Simulation summary

| formula | space group | system | theory | remark | result |
|---|---|---|---|---|---|
| HfO2 | Pca21 | Mg on Hf's site, charge -1, spin 1/2, about C1 symmetry, nucleus: O with 2 Hf at 1.99 to 2.07 Å and 1 Mg at 2.15 Å, 2.67 Å from the atom with the most spin | r2SCAN on HSE06 geometries | this charge is never the stable one; the electron may be partly the host's own; in a test radical the isotropic part was over 25% off the all-electron value | isotropic ¹⁷O hyperfine coupling a -9.93 MHz; axial ¹⁷O hyperfine coupling b (A∥ = a + 2b) -10.1 MHz |
| monoclinic ZrO2 | - | vacancy on the oxygen sublattice complexed with a substitutional scandium impurity at the zirconium site, charge +2, spin 1/2, on the O site with 3 Zr at a mean 2.09 Å, about C1 symmetry, nucleus: O with 2 Zr at 2.05 to 2.18 Å and 1 Sc at 2.11 Å, 2.51 Å from the atom with the most spin | r2SCAN on HSE06 geometries | in a test radical the isotropic part was over 25% off the all-electron value | isotropic ¹⁷O hyperfine coupling a -31.2 MHz; axial ¹⁷O hyperfine coupling b (A∥ = a + 2b) -24.2 MHz |
| alpha-Al2O3 | R-3c | substitutional niobium impurity at the aluminum site, charge -1, spin 3/2, about C3 symmetry, nucleus: O with 3 Al at 1.81 to 1.98 Å and 1 Nb at 2.16 Å, 2.16 Å from the atom with the most spin, mean of 3 alike | PBEsol on HSE06 geometries | - | isotropic ¹⁷O hyperfine coupling a -0.94 MHz; axial ¹⁷O hyperfine coupling b (A∥ = a + 2b) 1.36 MHz; quadrupole coupling eQVzz/h of ¹⁷O 2.33 MHz; net spin on the atom (in its Voronoi cell) 0.086 electrons |